First-principles data

formula	space group	case	method	remark	isotropic hyperfine coupling constant of ¹⁷⁷Hf [MHz]	¹⁷⁷Hf dipolar HFC A_dip (A∥ = A_iso + 2A_dip) [MHz]
monoclinic HfO2	P21/c	Sr on Hf's site next to Ti on Hf's site, charge -1, spin 1/2, about C1 symmetry, nucleus: Hf with 7 O at 1.98 to 2.31 Å, 2.2 Å from the atom with the most spin	PBEsol on HSE06 geometries	this charge is never the stable one; the isotropic part lacks core polarization	-14.5	0.52